| Compound | System | Method | Remark | Result |
|---|---|---|---|---|
| reaction MoO2(CH3C(O)CHC(CH2)O)(acac)* → MoO2(acac)* + CH3C(O)CHC(CH2)O* on Mo(111) | acac: acetylacetonate | harmonic transition-state theory on r2SCAN+rVV10//rev-vdW-DF2 | the same calculation in rev-vdW-DF2 missed its lab check on barriers | log10 k_fwd (s⁻¹) at 400 °C 9.6 |
| CHCHCH* fragmentation step giving C2H2* + CH* on an Ir(100) slab | - | harmonic transition-state theory on RPBE//rev-vdW-DF2 | - | log10 k_fwd (s⁻¹) at 200 °C 3.0; log10 k_fwd (s⁻¹) at 300 °C 4.8; log10 k_fwd (s⁻¹) at 400 °C 6.0; log10 of the reverse reaction rate per site in s⁻¹ at unit coverages and 300 °C -1.4 |